First-principles data

[r²SCAN] tetragonal O2PbSc2 [I4/mmm]: ρ_calc = 6.26 g/cm³, E_compound − E_competing phases = 33 meV atom⁻¹, cohesive energy (E_coh) = 5.99 eV per atom, total density of states (TDOS) at E_F = 0.18 per eV per atom
[r²SCAN] orthorhombic CuSnZr [Pnma]: ρ_calc = 8.12 g/cm³, E_compound − E_competing phases = -28 meV atom⁻¹, cohesive energy (E_coh) = 4.71 eV per atom, total density of states (TDOS) at E_F = 0.38 per eV per atom
[r²SCAN] Ni2In-type GaMnNi: ρ_calc = 7.83 g/cm³, E_compound − E_competing phases = -29 meV atom⁻¹, cohesive energy (E_coh) = 3.94 eV per atom, total density of states (TDOS) at E_F = 0.39 per eV per atom
[r2SCAN+rVV10] rhombohedral Hf3Li5Se8 [R-3m]: ρ_calc = 6.30 g/cm³, E_compound − E_competing phases = 22 meV atom⁻¹, cohesive energy (E_coh) = 4.61 eV per atom, total density of states (TDOS) at E_F = 0.28 per eV per atom
[r2SCAN+rVV10] wurtsalt ZnZrN2 [P3m1]: ρ_calc = 6.29 g/cm³, E_compound − E_competing phases = -53 meV atom⁻¹, cohesive energy (E_coh) = 5.49 eV per atom
[r2SCAN+rVV10] orthorhombic As2Hf [Pnma]: ρ_calc = 9.80 g/cm³, E_compound − E_competing phases = -37 meV atom⁻¹, cohesive energy (E_coh) = 5.18 eV per atom, total density of states (TDOS) at E_F = 0.10 per eV per atom
[r²SCAN] Ta11Al4 [P2/m]: ρ_calc = 13.42 g/cm³, E_compound − E_competing phases = 26 meV atom⁻¹, cohesive energy (E_coh) = 7.01 eV per atom, total density of states (TDOS) at E_F = 0.64 per eV per atom
[r²SCAN] hexagonal InSc2 [P63/mmc]: ρ_calc = 4.92 g/cm³, E_compound − E_competing phases = -31 meV atom⁻¹, cohesive energy (E_coh) = 3.96 eV per atom, total density of states (TDOS) at E_F = 0.88 per eV per atom
[r²SCAN] rhombohedral H6MgNi3 [R-3m]: ρ_calc = 5.10 g/cm³, E_compound − E_competing phases = 76 meV atom⁻¹, cohesive energy (E_coh) = 3.02 eV per atom, total density of states (TDOS) at E_F = 0.31 per eV per atom
[r²SCAN] K4Ta3O10 [I4/mmm]: ρ_calc = 6.01 g/cm³, E_compound − E_competing phases = 41 meV atom⁻¹, cohesive energy (E_coh) = 5.97 eV per atom, total density of states (TDOS) at E_F = 0.24 per eV per atom
[r²SCAN] trigonal GeLi4Mg [P-3m1]: ρ_calc = 1.98 g/cm³, E_compound − E_competing phases = 82 meV atom⁻¹, cohesive energy (E_coh) = 2.21 eV per atom, total density of states (TDOS) at E_F = 0.17 per eV per atom
[r²SCAN] monoclinic CoK2O2 [P21/c]: ρ_calc = 3.00 g/cm³, E_compound − E_competing phases = 15 meV atom⁻¹, cohesive energy (E_coh) = 3.77 eV per atom
[r²SCAN] Th3P4-type Nd3Te4: ρ_calc = 7.16 g/cm³, E_compound − E_competing phases = 58 meV atom⁻¹, total density of states (TDOS) at E_F = 0.69 per eV per atom; vs observed: density = 7.41 g/cm³ (cubic, theoretical density)
[r²SCAN] tetragonal Fe2Zn3 [I4/mmm]: ρ_calc = 7.96 g/cm³, E_compound − E_competing phases = 16 meV atom⁻¹, cohesive energy (E_coh) = 2.76 eV per atom, total density of states (TDOS) at E_F = 0.39 per eV per atom
[r²SCAN] Ca(OH)Cl [P63mc]: ρ_calc = 2.42 g/cm³, E_compound − E_competing phases = -62 meV atom⁻¹, cohesive energy (E_coh) = 4.49 eV per atom
[r²SCAN] monoclinic FeGa3Mn2 [C2/m]: ρ_calc = 7.57 g/cm³, E_compound − E_competing phases = 5 meV atom⁻¹, cohesive energy (E_coh) = 3.47 eV per atom, total density of states (TDOS) at E_F = 0.34 per eV per atom